{"formula": "Mg3La2Zn3", "sg": "R3m", "xc": "DFT-HSE06", "remark": "doubtful: it includes the strain energy of another functional's geometry", "formation energy [eV/atom]": -0.31}
{"formula": "CrHfCN", "sg": "Cm", "case": "Va_Cr^{0}, relative to the pure elements, supercell of 32 atoms", "xc": "MACE-MPA-0 (machine-learned potential)", "formation energy [eV]": 2.10}
{"formula": "cupric molybdate-III", "sg": "P-1", "case": "(100) slab, film thickness 4.6 Å", "xc": "PBEsol+DMFT", "remark": "not the ground state", "largest lasting moment of a d shell in the paramagnet [μB]": 0.708, "largest instantaneous moment of a d shell [μB]": 1.658}
{"formula": "HfZn3Ga3", "sg": "R-3m", "xc": "DFT-PBEsol", "density of states within about 0.4 eV of the Fermi level [states/eV per atom]": 0.289, "shear modulus (Hill average) [GPa]": 50.79, "Young's modulus (Hill average) [GPa]": 127.9, "elastic constant C11 [GPa]": 188.4, "elastic constant C12 [GPa]": 57.12, "elastic constant C13 [GPa]": 39.49}
{"formula": "V3Mn4Si", "sg": "R-3m", "case": "W substituting for V (8-fold site), 1 in 12", "xc": "DFT-r2SCAN", "remark": "doubtful", "density of states within about 0.4 eV of the Fermi level [states/eV per atom]": 0.398, "spin polarisation near the Fermi level [%]": -71.12, "net spin moment of the cell [μB]": 3.443, "largest spin moment on one atom [μB]": 1.302}
{"formula": "CaCu2Si", "sg": "R-3m", "case": "(10-10) surface, 5.9 Å film", "xc": "DFT-PBEsol", "surface energy [J/m2]": 1.51}
{"formula": "WRh3", "sg": "P6_3/mmc", "case": "In_W, site fraction 1/6", "xc": "r2SCAN+SOC", "remark": "doubtful: the average over energy may be far from the value at the Fermi level itself, and can even change the other way", "density of states within about 0.4 eV of the Fermi level [states/eV per atom]": 0.699}
{"formula": "La2Zn2SiGe", "sg": "C222_1", "xc": "DFT-PBEsol", "formation energy [eV/atom]": -0.66}
{"formula": "CaMnOS", "sg": "Cmc21", "case": "(100) surface, 5.6 Å film", "xc": "DFT-HSE06", "remark": "not the ground state", "mean distance to the nearest neighbour [Å]": 2.123, "distance between the film's outermost nuclei [Å]": 4.093, "shortest distance between two atoms [Å]": 1.890}
{"formula": "calcium wolframate", "sg": "P2/c", "case": "(010) slab, film thickness 5.8 Å", "xc": "DFT-r2SCAN", "electron affinity [eV]": 3.03}
{"formula": "LaYRuCu", "sg": "F-43m", "case": "(110) slab, film thickness 4.9 Å", "xc": "HSEsol+SOC", "work function [eV]": 2.72}
{"formula": "Cd4S3Se", "sg": "Pmn2_1", "case": "(110) slab, film thickness 10.9 Å", "xc": "vdW-DF2", "remark": "doubtful: it includes the strain energy of another functional's geometry", "surface energy [J/m2]": 0.40}